Relaxed structures from a DFT study of interstitial Zn at the Sb core of the 30° Shockley partial in GaSb (F-43m)

They can include metastable forms and reference structures, such as a clean host or a free molecule. Learned potentials proposed many of the starting structures, and made any amorphous part.

The defect in the dipole's cell (Ga288Sb288Zn, charge +1), relaxed in r2SCAN:
577
Lattice="23.1983 -21.2788 1.0439 21.9976 21.2788 -0.9209 0 0 17.3492" pbc="T T T"
Sb 13.518 10.179 -0.389
Ga 16.043 11.053 -0.25
Ga 31.08 11.081 -0.315
Sb 18.604 6.637 -0.199
Sb 26.133 6.628 -0.166
Ga 21.115 7.512 -0.165
Ga 28.628 7.511 -0.223
Sb 21.088 10.17 -0.179
Sb 28.596 10.165 -0.229
Ga 23.595 11.05 -0.174
Sb 16.069 13.717 -0.22
Ga 26.104 14.595 -0.168
Sb 23.711 3.087 -0.079
Ga 18.67 3.981 -0.126
Ga 26.205 3.974 -0.106
Sb 23.6 13.71 -0.136
Ga 18.591 14.594 -0.146
Sb 18.656 17.253 -0.055
Sb 26.14 17.255 -0.086
Ga 16.365 0.446 0.049
Ga 21.176 18.152 -0.027
Zn 9.958 -0.703 0.069
Sb 13.891 -0.47 0.137
Ga 23.835 0.434 0.052
Ga 14.02 -3.125 0.294
Ga 29.068 -3.097 0.265
Sb 31.694 -7.505 0.434
Sb 34.227 -3.88 0.434
Ga 11.576 -6.711 0.479
Ga 34.211 -6.566 0.535
Sb 11.561 -4.067 0.492
Sb 9.075 -7.561 0.641
Ga 6.644 -3.137 0.778
Ga 36.771 -3.04 0.929
Sb 6.785 -0.454 0.955
Ga 4.302 0.471 1.012
Sb 44.577 -0.46 1.192
Ga 42.105 0.448 1.256
Sb 4.576 3.12 1.301
Sb 36.932 -0.395 1.413
Ga 7.125 3.988 1.376
Sb 7.186 6.65 1.477
Ga 37.317 4.054 1.624
Sb 37.357 6.692 1.662
Ga 9.723 7.497 1.69
Sb 12.352 3.046 1.847
Sb 34.832 3.218 1.827
Ga 32.363 7.571 1.798
Sb 32.341 10.211 1.824
Ga 12.257 11.096 1.753
Sb 14.81 6.634 1.865
Sb 29.889 6.639 1.935
Sb 17.311 10.176 1.933
Ga 27.34 11.036 1.95
Ga 14.865 3.974 1.953
Ga 29.95 3.982 2.005
Sb 22.373 6.625 2.013
Ga 17.329 7.516 1.955
Ga 24.875 7.504 2.004
Sb 24.841 10.158 1.992
Ga 19.827 11.054 1.986
Sb 19.842 13.714 2.025
Sb 27.328 13.687 1.987
Ga 22.354 14.599 2.042
Sb 32.52 -0.439 2.129
Sb 19.941 3.092 2.065
Sb 27.466 3.09 2.065
Ga 22.444 3.97 2.076
Sb 22.409 17.258 2.132
Ga 24.918 18.159 2.11
Sb 25.135 -0.453 2.21
Ga 20.078 0.441 2.226
Ga 27.626 0.435 2.167
Ga 22.763 -17.264 2.35
Sb 17.584 -0.446 2.261
Ga 12.708 0.446 2.331
Sb 20.26 -18.166 2.385
Sb 22.834 -14.609 2.433
Ga 25.344 -13.721 2.444
Ga 22.834 -6.64 2.44
Sb 22.774 -3.985 2.369
Ga 17.745 -3.099 2.388
Ga 25.276 -3.106 2.374
Ga 17.85 -13.707 2.496
Sb 17.856 -11.057 2.521
Sb 25.371 -11.064 2.474
Ga 20.354 -10.175 2.474
Ga 27.887 -10.187 2.521
Sb 20.333 -7.522 2.455
Sb 27.88 -7.528 2.493
Ga 15.31 -6.652 2.528
Sb 15.26 -3.998 2.471
Sb 30.355 -3.981 2.476
Ga 32.863 -3.056 2.53
Ga 12.841 -10.189 2.642
Ga 30.395 -6.641 2.575
Sb 10.326 -0.659 2.563
Sb 32.944 -11.101 2.685
Sb 12.817 -7.538 2.658
Sb 35.477 -7.503 2.739
Ga 10.333 -3.287 2.732
Ga 34.807 0.706 2.664
Ga 7.822 -6.72 2.838
Sb 7.832 -4.079 2.917
Ga 38.008 -6.656 2.981
Sb 38.063 -3.994 3.072
Ga 40.61 -3.129 3.165
Sb 3.089 -0.45 3.193
Ga 8.022 0.491 3.179
Ga 0.602 0.455 3.269
Sb 40.88 -0.475 3.406
Ga 38.414 0.391 3.514
Sb 8.41 3.104 3.561
Sb 38.539 3.081 3.735
Ga 36.109 7.572 3.84
Ga 10.992 3.89 3.938
Sb 10.992 6.579 3.898
Ga 33.628 4.173 3.986
Sb 33.591 6.781 3.979
Ga 13.514 7.501 4.007
Sb 13.516 10.18 3.951
Ga 31.094 11.051 4.024
Sb 18.599 6.631 4.14
Ga 28.635 7.516 4.111
Sb 28.598 10.167 4.108
Ga 16.039 11.06 4.089
Sb 16.06 13.728 4.122
Sb 16.156 3.086 4.163
Sb 31.211 3.092 4.157
Ga 18.667 3.975 4.215
Ga 26.206 3.969 4.229
Sb 26.141 6.625 4.169
Ga 21.11 7.509 4.174
Sb 21.085 10.166 4.157
Ga 23.592 11.048 4.164
Sb 23.599 13.707 4.201
Ga 18.583 14.597 4.197
Ga 26.102 14.592 4.173
Ga 31.28 0.41 4.308
Sb 23.714 3.087 4.254
Sb 18.641 17.257 4.295
Sb 26.144 17.252 4.256
Ga 21.16 18.155 4.314
Sb 28.811 -0.456 4.388
Sb 21.384 -0.449 4.383
Ga 16.336 0.441 4.439
Ga 23.874 0.435 4.366
Sb 24.001 -18.16 4.51
Ga 26.523 -17.262 4.524
Ga 21.509 -3.101 4.524
Ga 19.019 -17.272 4.57
Sb 19.086 -14.614 4.645
Sb 26.598 -14.605 4.613
Ga 21.585 -13.724 4.608
Sb 21.603 -11.066 4.639
Ga 24.109 -10.182 4.639
Sb 24.094 -7.526 4.617
Ga 26.604 -6.651 4.646
Ga 19.075 -6.642 4.621
Sb 19.017 -3.989 4.552
Sb 26.548 -3.995 4.565
Ga 29.054 -3.101 4.608
Sb 13.85 -0.473 4.566
Ga 29.123 -13.726 4.681
Sb 29.159 -11.061 4.704
Ga 16.604 -10.179 4.697
Sb 16.581 -7.529 4.681
Ga 14.018 -3.127 4.652
Sb 14.113 -11.07 4.78
Ga 31.684 -10.181 4.826
Sb 31.699 -7.504 4.769
Sb 34.245 -3.883 4.767
Ga 11.569 -6.697 4.867
Ga 34.218 -6.568 4.869
Sb 11.555 -4.048 4.919
Sb 9.078 -7.581 4.985
Ga 6.649 -3.143 5.127
Ga 36.812 -3.083 5.245
Ga 34.891 0.701 5.176
Sb 6.812 -0.474 5.316
Ga 4.344 0.465 5.378
Sb 44.523 -0.455 5.542
Ga 42.039 0.448 5.63
Sb 4.58 3.12 5.644
Sb 37.172 -0.465 5.695
Ga 7.122 4.003 5.72
Sb 7.184 6.66 5.818
Ga 37.342 4.06 5.912
Sb 37.365 6.696 5.983
Ga 9.721 7.503 6.028
Sb 34.873 3.198 6.076
Ga 12.255 11.099 6.091
Sb 12.319 3.02 6.191
Sb 14.798 6.616 6.205
Ga 32.355 7.572 6.185
Sb 32.342 10.207 6.187
Ga 14.847 3.948 6.293
Ga 29.941 3.983 6.304
Sb 22.378 6.627 6.348
Sb 29.882 6.638 6.275
Ga 17.319 7.505 6.293
Ga 24.879 7.503 6.336
Sb 17.306 10.167 6.267
Sb 24.841 10.157 6.328
Ga 19.823 11.044 6.323
Ga 27.34 11.032 6.289
Sb 27.326 13.683 6.329
Sb 32.743 -0.38 6.413
Sb 19.953 3.093 6.4
Sb 27.459 3.087 6.405
Ga 22.452 3.973 6.413
Sb 19.84 13.704 6.359
Ga 22.349 14.593 6.377
Ga 24.906 18.156 6.442
Ga 20.144 0.443 6.541
Ga 27.579 0.433 6.545
Sb 22.402 17.251 6.463
Sb 17.672 -0.458 6.567
Sb 25.102 -0.457 6.567
Sb 20.247 -18.165 6.726
Ga 22.755 -17.264 6.69
Sb 22.771 -3.988 6.706
Ga 17.77 -3.112 6.721
Ga 25.272 -3.109 6.712
Sb 22.829 -14.607 6.771
Ga 17.856 -13.705 6.825
Ga 25.34 -13.717 6.782
Sb 25.372 -11.059 6.811
Ga 20.355 -10.176 6.81
Sb 20.332 -7.523 6.792
Sb 27.889 -7.517 6.83
Ga 22.832 -6.642 6.778
Sb 15.291 -4.017 6.801
Sb 30.377 -3.958 6.808
Ga 12.566 0.412 6.757
Sb 17.858 -11.057 6.855
Ga 27.889 -10.179 6.861
Ga 15.331 -6.671 6.861
Ga 30.408 -6.624 6.909
Ga 32.891 -3.016 6.852
Sb 32.943 -11.097 7.023
Ga 12.859 -10.246 6.97
Sb 12.857 -7.613 6.972
Sb 35.471 -7.501 7.081
Ga 7.821 -6.727 7.175
Ga 10.308 -3.264 7.154
Ga 38 -6.651 7.332
Sb 7.817 -4.088 7.272
Sb 38.042 -3.987 7.438
Ga 40.583 -3.115 7.513
Sb 3.058 -0.452 7.508
Ga 7.934 0.48 7.546
Ga 0.595 0.462 7.581
Sb 10.29 -0.673 7.771
Sb 40.759 -0.45 7.789
Ga 38.272 0.485 7.943
Sb 8.389 3.094 7.9
Sb 38.505 3.145 8.085
Sb 10.984 6.581 8.237
Ga 36.118 7.541 8.18
Ga 10.977 3.895 8.276
Ga 33.642 4.005 8.299
Sb 33.627 6.66 8.306
Ga 13.509 7.5 8.343
Sb 13.515 10.178 8.286
Sb 28.594 10.156 8.447
Ga 16.04 11.051 8.424
Ga 31.078 11.064 8.363
Sb 16.174 3.086 8.493
Sb 31.175 3.117 8.484
Ga 18.677 3.982 8.547
Sb 18.606 6.637 8.475
Sb 26.133 6.625 8.508
Ga 21.116 7.511 8.509
Ga 28.627 7.503 8.452
Sb 21.085 10.168 8.496
Ga 23.592 11.046 8.501
Sb 16.065 13.716 8.454
Sb 23.591 13.704 8.54
Ga 18.586 14.593 8.527
Ga 26.091 14.588 8.51
Ga 31.403 0.474 8.556
Sb 23.715 3.086 8.594
Ga 26.207 3.972 8.568
Sb 26.118 17.246 8.593
Sb 18.647 17.252 8.618
Ga 21.164 18.152 8.645
Sb 21.373 -0.452 8.738
Sb 28.91 -0.448 8.689
Ga 16.464 0.447 8.725
Ga 23.853 0.433 8.721
Sb 24 -18.157 8.846
Sb 14.019 -0.488 8.814
Ga 19.012 -17.266 8.913
Ga 26.52 -17.255 8.859
Sb 26.596 -14.6 8.949
Ga 21.58 -13.72 8.947
Sb 19.023 -3.996 8.895
Sb 26.556 -3.985 8.901
Ga 21.512 -3.104 8.865
Ga 29.067 -3.097 8.939
Sb 19.078 -14.608 8.986
Ga 29.122 -13.727 9.025
Sb 21.603 -11.063 8.977
Sb 29.157 -11.062 9.045
Ga 16.603 -10.195 9.036
Ga 24.11 -10.179 8.976
Sb 16.584 -7.543 9.024
Sb 24.098 -7.522 8.954
Ga 19.076 -6.65 8.963
Ga 26.609 -6.643 8.982
Ga 14.044 -3.151 8.975
Sb 14.113 -11.096 9.128
Sb 31.692 -7.502 9.109
Sb 34.227 -3.878 9.108
Ga 31.682 -10.179 9.164
Ga 11.613 -6.833 9.171
Ga 34.21 -6.564 9.21
Sb 11.632 -4.22 9.191
Sb 9.08 -7.582 9.319
Ga 6.608 -3.129 9.458
Ga 36.771 -3.037 9.603
Sb 6.638 -0.453 9.641
Ga 4.202 0.487 9.727
Sb 44.55 -0.458 9.856
Ga 42.085 0.451 9.924
Sb 4.561 3.126 9.985
Sb 36.935 -0.392 10.086
Ga 7.122 3.985 10.065
Sb 7.18 6.648 10.162
Ga 37.317 4.053 10.301
Sb 37.357 6.69 10.342
Ga 9.717 7.5 10.368
Ga 12.255 11.097 10.427
Sb 12.365 3.042 10.504
Sb 34.832 3.217 10.503
Sb 14.813 6.634 10.536
Ga 32.362 7.56 10.474
Sb 32.345 10.198 10.5
Ga 14.874 3.974 10.622
Sb 29.888 6.632 10.611
Ga 17.331 7.517 10.629
Sb 17.31 10.176 10.607
Ga 27.343 11.038 10.623
Sb 10.366 -0.682 10.723
Sb 19.952 3.094 10.737
Sb 27.465 3.087 10.741
Ga 22.451 3.974 10.749
Ga 29.949 3.977 10.681
Sb 22.378 6.628 10.687
Ga 24.879 7.506 10.678
Sb 24.844 10.16 10.666
Ga 19.825 11.052 10.661
Sb 19.835 13.711 10.7
Sb 27.334 13.69 10.658
Ga 22.344 14.595 10.717
Sb 32.52 -0.438 10.806
Ga 27.626 0.433 10.845
Sb 22.389 17.253 10.807
Ga 24.89 18.154 10.78
Sb 17.662 -0.455 10.925
Sb 25.134 -0.453 10.89
Ga 12.746 0.434 10.93
Ga 20.134 0.445 10.898
Ga 22.754 -17.259 11.024
Sb 22.776 -3.986 11.047
Sb 20.252 -18.164 11.059
Sb 22.829 -14.605 11.108
Ga 25.338 -13.717 11.119
Sb 25.368 -11.06 11.15
Sb 20.335 -7.523 11.133
Ga 22.835 -6.641 11.116
Sb 15.297 -4.021 11.139
Ga 17.774 -3.109 11.059
Ga 25.278 -3.106 11.05
Ga 17.85 -13.709 11.172
Sb 17.857 -11.06 11.199
Ga 20.355 -10.177 11.15
Ga 27.883 -10.183 11.2
Sb 27.878 -7.524 11.17
Ga 15.332 -6.674 11.2
Sb 30.353 -3.98 11.152
Ga 32.862 -3.055 11.205
Ga 12.863 -10.256 11.321
Sb 12.863 -7.624 11.334
Ga 30.394 -6.64 11.251
Ga 10.35 -3.279 11.306
Ga 34.809 0.705 11.339
Sb 32.941 -11.098 11.361
Sb 35.475 -7.502 11.414
Ga 7.828 -6.709 11.505
Sb 7.843 -4.064 11.574
Ga 38.007 -6.655 11.656
Sb 38.061 -3.993 11.747
Ga 8.088 0.44 11.713
Ga 40.607 -3.129 11.841
Sb 2.99 -0.454 11.871
Ga 0.529 0.463 11.949
Sb 40.878 -0.474 12.084
Ga 38.413 0.391 12.192
Sb 8.441 3.059 12.217
Sb 38.537 3.081 12.414
Ga 36.113 7.563 12.529
Ga 11.011 3.885 12.6
Sb 10.997 6.575 12.566
Sb 13.517 10.181 12.623
Ga 33.628 4.171 12.663
Sb 33.592 6.779 12.657
Ga 13.517 7.503 12.677
Ga 31.094 11.051 12.694
Sb 16.169 3.092 12.83
Sb 31.211 3.091 12.834
Sb 18.605 6.636 12.813
Sb 26.141 6.625 12.844
Ga 21.115 7.512 12.847
Ga 28.635 7.515 12.785
Sb 21.088 10.169 12.831
Sb 28.599 10.166 12.781
Ga 23.594 11.049 12.837
Ga 16.04 11.061 12.763
Sb 16.058 13.728 12.797
Ga 26.1 14.591 12.84
Sb 23.714 3.088 12.931
Ga 18.676 3.981 12.885
Ga 26.206 3.969 12.904
Sb 23.598 13.707 12.873
Ga 18.582 14.597 12.873
Sb 26.137 17.25 12.917
Ga 31.279 0.409 12.986
Sb 18.637 17.256 12.972
Ga 21.155 18.154 12.993
Sb 13.921 -0.473 13.146
Sb 28.81 -0.455 13.067
Sb 21.388 -0.447 13.077
Ga 16.387 0.448 13.059
Ga 23.876 0.436 13.051
Sb 23.987 -18.156 13.186
Ga 19.016 -17.271 13.248
Ga 26.509 -17.252 13.199
Sb 19.022 -3.989 13.237
Sb 26.546 -3.993 13.243
Ga 21.513 -3.101 13.204
Sb 19.083 -14.613 13.324
Sb 26.591 -14.598 13.289
Ga 21.582 -13.722 13.286
Sb 21.601 -11.065 13.317
Ga 24.107 -10.181 13.316
Sb 24.092 -7.525 13.296
Ga 19.079 -6.643 13.302
Ga 26.602 -6.648 13.324
Ga 14.039 -3.13 13.295
Ga 29.053 -3.1 13.285
Ga 29.118 -13.726 13.36
Sb 29.157 -11.061 13.381
Ga 16.607 -10.181 13.378
Sb 16.586 -7.532 13.367
Sb 31.698 -7.504 13.445
Sb 34.244 -3.883 13.443
Sb 14.119 -11.081 13.48
Ga 31.683 -10.181 13.502
Ga 11.588 -6.737 13.488
Ga 34.218 -6.568 13.544
Sb 11.588 -4.094 13.484
Sb 9.084 -7.581 13.647
Ga 6.638 -3.14 13.777
Ga 36.812 -3.084 13.921
Sb 6.751 -0.459 13.875
Ga 34.893 0.7 13.853
Ga 4.288 0.474 14.003
Sb 44.504 -0.456 14.237
Ga 42.025 0.448 14.318
Sb 4.575 3.119 14.308
Sb 37.174 -0.466 14.374
Ga 7.133 3.973 14.368
Sb 7.189 6.64 14.484
Ga 37.342 4.059 14.595
Sb 37.366 6.696 14.672
Ga 9.725 7.493 14.697
Sb 12.358 3.035 14.846
Sb 34.873 3.197 14.753
Ga 12.256 11.096 14.765
Sb 10.225 -0.635 14.862
Sb 14.81 6.631 14.874
Ga 32.356 7.578 14.859
Sb 17.312 10.174 14.941
Sb 32.341 10.215 14.861
Ga 14.866 3.97 14.961
Ga 29.941 3.986 14.98
Sb 22.378 6.628 15.023
Sb 29.882 6.641 14.951
Ga 17.328 7.515 14.965
Ga 24.88 7.506 15.011
Sb 24.844 10.161 15.001
Ga 19.828 11.049 14.997
Ga 27.344 11.039 14.961
Sb 19.845 13.708 15.034
Sb 27.332 13.693 14.994
Sb 32.745 -0.381 15.088
Sb 19.948 3.095 15.076
Sb 27.458 3.089 15.081
Ga 22.449 3.973 15.088
Ga 22.354 14.595 15.051
Sb 22.41 17.253 15.137
Ga 24.917 18.155 15.111
Sb 17.63 -0.448 15.249
Ga 20.115 0.444 15.226
Ga 27.577 0.435 15.225
Sb 25.099 -0.456 15.252
Ga 12.63 0.412 15.291
Sb 20.243 -18.166 15.404
Ga 22.75 -17.262 15.368
Sb 22.827 -14.607 15.449
Sb 22.769 -3.986 15.388
Ga 17.758 -3.102 15.395
Ga 25.27 -3.107 15.391
Ga 17.856 -13.704 15.505
Ga 25.337 -13.715 15.459
Sb 17.857 -11.054 15.538
Sb 25.371 -11.057 15.488
Ga 20.354 -10.174 15.49
Ga 27.889 -10.177 15.537
Sb 20.33 -7.521 15.475
Sb 27.889 -7.516 15.506
Ga 15.321 -6.657 15.535
Ga 22.831 -6.641 15.458
Sb 15.275 -4.002 15.474
Sb 30.378 -3.959 15.484
Ga 32.892 -3.017 15.527
Ga 30.409 -6.625 15.585
Sb 32.944 -11.104 15.696
Ga 12.851 -10.214 15.654
Sb 12.838 -7.572 15.653
Ga 10.318 -3.211 15.658
Sb 35.471 -7.503 15.756
Ga 7.828 -6.713 15.837
Sb 7.834 -4.066 15.914
Ga 38 -6.653 16.008
Sb 38.042 -3.988 16.115
Ga 7.966 0.507 16.065
Ga 40.584 -3.116 16.192
Sb 3.083 -0.454 16.175
Ga 0.612 0.458 16.261
Sb 40.759 -0.453 16.477
Ga 38.272 0.482 16.625
Sb 8.42 3.097 16.559
Sb 38.508 3.14 16.763
Ga 11.011 3.887 16.938
Sb 10.993 6.575 16.907
Ga 36.111 7.562 16.86
Ga 33.642 4.01 16.974
Sb 33.626 6.666 16.981
Ga 13.516 7.501 17.015
Ga 31.405 0.477 17.23
Sb 16.162 3.092 17.169
Sb 31.177 3.12 17.159
Sb 21.346 -0.448 17.421
Sb 28.913 -0.447 17.363
Sb 24.006 -18.159 17.517
Ga 26.526 -17.257 17.529
Ga 21.499 -3.101 17.542
Ga 19.014 -17.267 17.592
Sb 26.6 -14.602 17.622
Ga 21.581 -13.721 17.625
Sb 24.099 -7.522 17.63
Ga 19.065 -6.641 17.64
Sb 19.004 -3.985 17.575
Sb 26.557 -3.985 17.576
Sb 19.08 -14.61 17.663
Ga 29.127 -13.734 17.688
Sb 21.605 -11.064 17.653
Sb 29.16 -11.067 17.714
Ga 16.596 -10.182 17.714
Ga 24.111 -10.179 17.653
Sb 16.569 -7.528 17.703
Ga 26.61 -6.643 17.657
Sb 14.101 -11.068 17.812
Ga 31.684 -10.183 17.837
